Simulation summary

Ga-Zn-O in the amorphous phase (Ga:Zn at. ratio 2:1), O atom (neighbours Ga at 1.86 Å (which has 4 O), Ga at 1.93 Å (5 O), Ga at 1.99 Å (4 O); 2.18 Å from the defect) at an O vacancy holding one H (charge -1; as H on metal; the missing O was bonded to 3 Ga; nearest metals Ga at 1.9 Å, Ga at 1.9 Å, Ga at 2.3 Å, Zn at 3.2 Å and Ga at 3.3 Å); r2SCAN (remark: not checked against measurements; a learned potential made the glass; metals trap two of the electrons, and in HSE06 such forms are almost never as stable as charge +1; without the cell's charged background, about 0.2 eV higher per unit of positive charge; with the core hole its sign may differ); initial-state chemical shift of the O 1s binding energy from its mean in the defect-free film 0.70 eV; initial-state ΔBE(O 1s) vs. the same atom without the defect 0.83 eV
amorphous 4:1:1 indium-gallium-zinc oxide, O atom (of a hydroxyl; neighbours Ga at 1.85 Å (which has 4 O), In at 2.16 Å (4 O); H at 1.007 Å; 1.01 Å from the defect) at an O vacancy holding two H (charge +2; as one H on metal and a hydroxyl; the missing O was bonded to 2 In, 1 Ga and 1 Zn; nearest metals In at 1.6 Å, Ga at 2.4 Å, In at 2.5 Å, Zn at 2.8 Å and In at 3.7 Å); r2SCAN (remark: not checked against measurements; a learned potential made the glass; without the cell's charged background, about 0.2 eV higher per unit of positive charge; with the core hole its sign may differ); initial-state chemical shift of the O 1s binding energy from its mean in the defect-free film 0.57 eV; initial-state ΔBE(O 1s) vs. the same atom without the defect 0.98 eV
amorphous InGaZnO4, O atom (neighbours Ga at 1.93 Å (which has 4 O), In at 2.16 Å (5 O), In at 2.17 Å (6 O), In at 2.34 Å (6 O); 2.5 Å from the defect) at an O vacancy (charge 0; the missing O was bonded to 3 In and 1 Ga; nearest metals In at 1.8 Å, In at 2.0 Å, In at 2.2 Å, Ga at 2.4 Å and Ga at 3.3 Å); r2SCAN (remark: not checked against measurements; a learned potential made the glass; with the core hole its sign may differ); initial-state chemical shift of the O 1s binding energy from its mean in the defect-free film 0.28 eV; initial-state ΔBE(O 1s) vs. the same atom without the defect 0.46 eV
In$_2$O$_3$ in the amorphous state, O atom (bonded to 3 In; to 4 In without the defect; 2.97 Å from the defect) at an O vacancy holding one H (charge +1; as H on metal; the missing O was bonded to 3 In; nearest metals In at 1.6 Å, In at 2.2 Å, In at 2.4 Å, In at 3.1 Å and In at 3.8 Å); r2SCAN (remark: not checked against measurements; a learned potential made the glass; includes a lasting rearrangement of the glass; without the cell's charged background, about 0.2 eV higher per unit of positive charge; with the core hole its sign may differ); initial-state chemical shift of the O 1s binding energy from its mean in the defect-free film -0.50 eV; initial-state ΔBE(O 1s) vs. the same atom without the defect -0.42 eV